DFT results

r²SCAN predicts that rhombohedral Cr2Ca6N6H [R-3] has a Cr 3d electron count per atom (filled states) of 4.5, a chromium 3d band centre (filled states only, valence band top at zero) of -3.31 eV, a N 2p electron count per atom (filled states) of 4.5, a nitrogen 2p band centre (filled states only, valence band top at zero) of -3.41 eV, a H 1s electron count per atom (filled states) of 1.6 and a hydrogen 1s band centre (filled states only, valence band top at zero) of -4.09 eV.
r2SCAN+rVV10 predicts that trigonal LuGeTe3 [P-31m] has a Te 5s electron count per atom (filled states) of 1.8, a tellurium 5s band centre (filled states only, valence band top at zero) of -10.49 eV, a Te 5p electron count per atom (filled states) of 4.4 and a tellurium 5p band centre (filled states only, valence band top at zero) of -1.96 eV.
r²SCAN gives monoclinic InScNa2S4 [P2/m] a Sc 3d electron count per atom (filled states) of 1.5, an In 5s electron count per atom (filled states) of 0.9, an indium 5s band centre (filled states only, valence band top at zero) of -5.77 eV, an In 5p electron count per atom (filled states) of 1.6, a S 3p electron count per atom (filled states) of 4.9 and a sulfur 3p band centre (filled states only, valence band top at zero) of -1.69 eV.
r²SCAN predicts that β-SrNH has a N 2p electron count per atom (filled states) of 4.7, a nitrogen 2p band centre (filled states only, valence band top at zero) of -1.62 eV, a H 1s electron count per atom (filled states) of 0.3 and a hydrogen 1s band centre (filled states only, valence band top at zero) of -4.35 eV.
r2SCAN+rVV10 gives monoclinic In2Li2Se3S [C2] an In 5s electron count per atom (filled states) of 1.0, an indium 5s band centre (filled states only, valence band top at zero) of -5.59 eV, an In 5p electron count per atom (filled states) of 1.5, a Se 4p electron count per atom (filled states) of 4.8, a selenium 4p band centre (filled states only, valence band top at zero) of -1.57 eV and a S 3p electron count per atom (filled states) of 4.9.
r²SCAN gives tetragonal Mo6NbTa [P4/mmm] a Ta 5d electron count per atom (filled states) of 3.9, an occupied Ta 5d band center relative to the Fermi level of -2.45 eV, a Nb 4d electron count per atom (filled states) of 4.2, an occupied Nb 4d band center relative to the Fermi level of -2.43 eV, a Mo 4d electron count per atom (filled states) of 5.2 and an occupied Mo 4d band center relative to the Fermi level of -2.52 eV.
r2SCAN+rVV10 gives monoclinic Cu2CeCs2Se4 [C2/m] a Cs 5p electron count per atom (filled states) of 6.0, a cesium 5p band centre (filled states only, valence band top at zero) of -9.12 eV, a Ce 5d electron count per atom (filled states) of 2.2, a Ce 4f electron count per atom (filled states) of 1.1, a cerium 4f band centre (filled states only, valence band top at zero) of -1.10 eV and a Cu 3d electron count per atom (filled states) of 9.7.
r²SCAN gives Hf2PtN [Cmcm] a Hf 5d electron count per atom (filled states) of 2.7, an occupied Hf 5d band center relative to the Fermi level of -3.17 eV, a Pt 5d electron count per atom (filled states) of 8.9, an occupied Pt 5d band center relative to the Fermi level of -3.63 eV, a N 2p electron count per atom (filled states) of 4.1 and an occupied N 2p band center relative to the Fermi level of -5.39 eV.
r²SCAN gives cubic Zn11Mg2 [Pm-3] a Zn 3d electron count per atom (filled states) of 10 and an occupied Zn 3d band center relative to the Fermi level of -8.03 eV.
r²SCAN predicts that tetragonal ZnAu4Cu2 [I4/mmm] has a Cu 3d electron count per atom (filled states) of 9.8, an occupied Cu 3d band center relative to the Fermi level of -2.56 eV, an Au 5d electron count per atom (filled states) of 9.8, an occupied Au 5d band center relative to the Fermi level of -4.68 eV, a Zn 3d electron count per atom (filled states) of 10 and an occupied Zn 3d band center relative to the Fermi level of -7.81 eV.
r²SCAN predicts that trigonal Pt2Rh [P-3m1] has a Rh 4d electron count per atom (filled states) of 8.1, an occupied Rh 4d band center relative to the Fermi level of -2.85 eV, a Pt 5d electron count per atom (filled states) of 8.9 and an occupied Pt 5d band center relative to the Fermi level of -3.60 eV.
r²SCAN gives monoclinic Sn2Y3Si2 [C2/m] an Y 4d electron count per atom (filled states) of 2.2, an occupied Y 4d band center relative to the Fermi level of -2.23 eV, a Sn 5s electron count per atom (filled states) of 1.3, an occupied Sn 5s band center relative to the Fermi level of -7.79 eV, a Sn 5p electron count per atom (filled states) of 2.9 and an occupied Sn 5p band center relative to the Fermi level of -2.68 eV.